First-principles data

## AuF$_2$ (space group Pbca, No. 61)
rev-vdW-DF2 results
DOS near E$_F$ (about ±0.4 eV): 0.450 states/eV per atom

## Hf$_3$Nb$_4$C$_3$N$_4$ (space group Cm, No. 8)
WC results
DOS near E$_F$ (about ±0.4 eV): 0.332 states/eV per atom

## Fe (space group I4/mmm), +3.38% shear strain between [110] and [001]
r2SCAN meta-GGA results
DOS near E$_F$ (about ±0.4 eV): 1.150 states/eV per atom
maximum site-projected spin moment: 2.358 Bohr magnetons
experiment: unstrained Fe (γ (fcc), Fm-3m): ordered moment = 0.7 μB (for Fe, approximate, metastable γ-Fe at low temperature)

## ZnTe$_5$ (space group Pmna, No. 53)
DFT (PBEsol) results
remark: doubtful
DOS near E$_F$ (about ±0.4 eV): 0.523 states/eV per atom